Computed values

With PBEsol+DMFT, we obtain for LaNiC₂ in Amm2 a largest screened d-shell local moment in the paramagnetic phase of 0.041 μ_B, a largest instantaneous d-electron local moment of 1.065 μ_B and a m*/m_band of 1.068.

With PBEsol+DMFT, we obtain for HfMoSe2Te2 in P-3m1 a largest screened d-shell local moment in the paramagnetic phase of 0.197 μ_B, a largest instantaneous d-electron local moment of 1.874 μ_B and a m*/m_band of 1.123.

With PBEsol+DMFT, we obtain for CuBi₂CrO₆ in C2/m a largest screened d-shell local moment in the paramagnetic phase of 2.069 μ_B and a largest instantaneous d-electron local moment of 2.445 μ_B.

With PBEsol+DMFT, we obtain for L10 CoPd (remark: not the ground state) a largest screened d-shell local moment in the paramagnetic phase of 1.873 μ_B and a largest instantaneous d-electron local moment of 1.981 μ_B.

Calculations on Zr₂RuIn in P4/mmm with PBEsol+DMFT yield a largest screened d-shell local moment in the paramagnetic phase of 0.058 μ_B, a largest instantaneous d-electron local moment of 1.492 μ_B and a m*/m_band of 1.028.

With PBEsol+DMFT, we obtain for VSn₂S₂Se₄ in P3m1 (constrained to the TaSn₂S₂Se₄ lattice) a largest screened d-shell local moment in the paramagnetic phase of 1.371 μ_B, a largest instantaneous d-electron local moment of 2.102 μ_B and a m*/m_band of 2.257.

Calculations on L12 Ni₃Si with PBEsol+DMFT yield a largest screened d-shell local moment in the paramagnetic phase of 0.075 μ_B, a largest instantaneous d-electron local moment of 1.002 μ_B and a m*/m_band of 1.487.

With PBEsol+DMFT, we obtain for PrMnSi in P4/nmm (constrained to the PrRhSi lattice) a largest screened d-shell local moment in the paramagnetic phase of 1.651 μ_B, a largest instantaneous d-electron local moment of 2.479 μ_B and a m*/m_band of 2.725.

Calculations on Ta₆NiPt in Pm-3 with PBEsol+DMFT yield a largest screened d-shell local moment in the paramagnetic phase of 0.073 μ_B, a largest instantaneous d-electron local moment of 1.088 μ_B and a m*/m_band of 1.050.

With PBEsol+DMFT, we obtain for WRuCoNi in Pmmm (biaxially strained by +3% in the (001) plane) a largest screened d-shell local moment in the paramagnetic phase of 0.432 μ_B, a largest instantaneous d-electron local moment of 1.522 μ_B and a m*/m_band of 1.557.

Calculations on TaVS₅ in P-1 with PBEsol+DMFT yield a largest screened d-shell local moment in the paramagnetic phase of 0.793 μ_B, a largest instantaneous d-electron local moment of 1.958 μ_B and a m*/m_band of 1.648.

With PBEsol+DMFT, we obtain for γ-TiAl in P4/mmm a largest screened d-shell local moment in the paramagnetic phase of 0.298 μ_B, a largest instantaneous d-electron local moment of 1.661 μ_B and a m*/m_band of 1.304.